Computed values

crystal; case; method; remark; quadrupole coupling C_Q of ⁶⁷Zn [MHz]
amorphous InGaZnO4 of low density (5.53 g/cm³); "Zn atom (bonded to 4 O; 3.38 Å from the defect) at an O vacancy holding one H (charge +1; as H on metal; the missing O was bonded to 1 In, 2 Ga and 1 Zn; nearest metals Ga at 1.7 Å, In at 2.5 Å, Ga at 2.6 Å, Zn at 2.7 Å and Ga at 3.4 Å)"; LAK on r²SCAN geometries; "such values missed their lab check; a learned potential made the glass"; -22.8